{"compound": "hexagonal CdTe", "space_group": "P63mc", "system": "+0.8% isotropic strain within the (0001) plane", "method": "WC", "E_strain [meV atom⁻¹]": 1.014, "mean in-plane stress (negative in compression) [GPa]": 0.564}
{"compound": "TiVO4", "space_group": "Cmmm", "method": "PBEsol", "heat of formation [eV/atom]": -2.77}
{"compound": "Nb3WSi2", "space_group": "C2", "method": "AM05", "heat of formation [eV/atom]": -0.54}
{"compound": "Mg2HfGeO6", "space_group": "R3", "method": "MACE-MPA-0 (machine-learned potential)", "min. optical phonon freq. at Γ (imag. as negative) [cm-1]": 140.1}
{"compound": "Ca2FeTaO6", "space_group": "I4/m", "method": "PBE", "remark": "not the ground state", "maximum local spin moment [μB]": 4.002}
{"compound": "In2SeS", "space_group": "P-3m1", "method": "LDA", "computed electronic band gap [eV]": 0.33}
{"compound": "ordered Ge0.4Sn0.6O2", "space_group": "Cmmm", "method": "MACE-MPA-0 (machine-learned potential)", "volume per atom [Å3/atom]": 11.4}
{"compound": "spinel Si3N4", "method": "PBE", "min. optical phonon freq. at Γ (imag. as negative) [cm-1]": 304.6, "mean electronic dielectric constant ε_∞": 5.292, "mean long-wavelength refractive index": 2.300, "extraordinary minus ordinary refractive index": 0.000, "experiment": "Si3N4 (amorphous): electronic permittivity 4.2, refractive index 2.05 (298 K)"}
{"compound": "Ti2Co3Al3", "space_group": "P-4m2", "method": "PET-OMat-S (machine-learned potential)", "min. optical phonon freq. at Γ (imag. as negative) [cm-1]": 106.7}
{"compound": "CoAgAl2", "space_group": "P4/mmm", "system": "no spin", "method": "WC", "computed electronic band gap [eV]": 0.00}
{"compound": "Bi2Cr4O9", "space_group": "Pbam", "method": "PBE+U", "heat of formation [eV/atom]": -1.97}
{"compound": "PbSrSn2O6", "space_group": "P-6m2", "method": "PBEsol", "volume per atom [Å3/atom]": 15.0}
{"compound": "Fe3Co4Ni2Si3", "space_group": "P-3m1", "system": "-1% isotropic strain within the (0001) plane", "method": "PBE", "volume per atom [Å3/atom]": 11.0}
{"compound": "NaCrN2", "space_group": "I-42d", "method": "SevenNet-l3i5 (machine-learned potential)", "volume per atom [Å3/atom]": 13.5}
{"compound": "ordered Al0.5In1.5O3", "space_group": "R-3", "system": "ordered, space group R3, 12% unlike pairs", "method": "SevenNet-0 (machine-learned potential)", "G_H [GPa]": 58.98, "Hill Young's modulus E_H [GPa]": 158.0, "maximum phonon frequency at Γ (simulation cell) [cm-1]": 612.4, "energy per atom referenced to the R3-ordered phase with 50% unlike pairs [meV atom⁻¹]": 12.46, "Hill-averaged Poisson ratio": 0.339, "isotropic aggregate V_P [km/s]": 6.152}
{"compound": "Zr2AlN MAX phase", "system": "-2% isotropic strain within the (0001) plane", "method": "PBE", "electronic DOS in a window of about ±0.2 eV centered on the Fermi energy [states/eV per atom]": 0.402, "E_strain [meV atom⁻¹]": 12.18, "mean in-plane stress (negative in compression) [GPa]": -5.898}
{"compound": "CdPbSSe", "space_group": "R3m", "system": "+0.8% isotropic strain within the (0001) plane", "method": "HSE06", "computed electronic band gap [eV]": 1.03}
{"compound": "ordered InP0.25As0.5Sb0.25", "space_group": "Amm2", "method": "SevenNet-l3i5+D3(BJ) (machine-learned potential)", "bulk modulus K [GPa]": 49}
{"compound": "AlSb", "space_group": "P4/mmm", "system": "on the lattice of GaSb", "method": "PBEsol", "remark": "doubtful", "average Fermi velocity [10⁵ m/s]": 9.643}
{"compound": "WP2", "space_group": "Cmc21", "method": "r²SCAN+rVV10", "electronic DOS in a window of about ±0.2 eV centered on the Fermi energy [states/eV per atom]": 0.169}
{"compound": "Ba2InNbO6", "space_group": "P4/mmm", "system": "+1% isotropic strain within the (001) plane", "method": "PBE", "remark": "doubtful", "harmonic mean of the directional hole effective masses [m_e]": 0.648}
{"compound": "Na4ZnTe2Cl2", "space_group": "I4/mmm", "method": "PBE", "electronic DOS in a window of about ±0.2 eV centered on the Fermi energy [states/eV per atom]": 0.175}
{"compound": "ordered Al1.75In0.25NP", "space_group": "Cm", "system": "+2% isotropic strain within the (010) plane", "method": "PBE", "volume per atom [Å3/atom]": 16.1}
{"compound": "MnFeCo6", "space_group": "P4/mmm", "method": "PET-OMat-S (machine-learned potential)", "volume per atom [Å3/atom]": 11.0}
{"compound": "D022 VAl3", "system": "+3.6% biaxial strain in (001), no Poisson relaxation", "method": "r2SCAN", "electronic DOS in a window of about ±0.2 eV centered on the Fermi energy [states/eV per atom]": 0.234, "average Fermi velocity [10⁵ m/s]": 1.936, "E_strain [meV atom⁻¹]": 36.69, "mean in-plane stress (negative in compression) [GPa]": 10.46}
{"compound": "Pt4SiGe", "space_group": "P-6m2", "method": "PBEsol", "crystal density [g/cm^3]": 16.31, "mean distance to the closest neighbouring atom [Å]": 2.534, "unit-cell edge length a [Å]": 4.148, "c lattice constant [Å]": 6.020, "d_avg (Pt site to first-shell neighbours) [Å]": 2.806}
{"compound": "Sn2WCrS8", "system": "freestanding sheet, +4.5% in-plane biaxial strain", "method": "PBEsol", "spin polarisation near the Fermi level [%]": 0.76, "maximum local spin moment [μB]": 1.251, "E_strain [meV atom⁻¹]": 21.24, "average in-plane stress (tensile positive) [N/m]": 2.476}
{"compound": "MgCdZnO3", "space_group": "P3m1", "system": "uniaxial strain ∥ [0001]: +4.5%, transverse dimensions constant", "method": "PBE", "remark": "without LO-TO splitting", "top zone-centre optical mode [cm-1]": 520}
{"compound": "Ga2AlBAs4", "space_group": "Pm", "system": "under uniaxial strain of +1.5% in the [100] direction", "method": "PBE+D3(BJ)", "effective mass of electrons [m_e]": 0.20}
{"compound": "PNbS4", "space_group": "I-4", "system": "+1% isotropic strain within the (001) plane", "method": "SevenNet-l3i5 (machine-learned potential)", "remark": "without LO-TO splitting", "top zone-centre optical mode [cm-1]": 389}
{"compound": "Cu", "space_group": "Fm-3m", "method": "PBE", "Hill-averaged Poisson ratio": 0.340, "isotropic aggregate V_P [km/s]": 4.835, "polycrystalline transverse sound velocity [km/s]": 2.378, "Debye temperature from elastic constants [K]": 348.4, "experiment": "Poisson's ratio 0.34 (isotropic), longitudinal speed of sound 5 km/s (298 K), transverse speed of sound 2325 m/s (293 K), Debye temperature 320 K (fcc, 298 K, calorimetric)"}
{"compound": "Mo2Co", "space_group": "Fm-3m", "system": "P = 2.5 GPa", "method": "LDA", "remark": "not the ground state; doubtful", "maximum local spin moment [μB]": 0.001}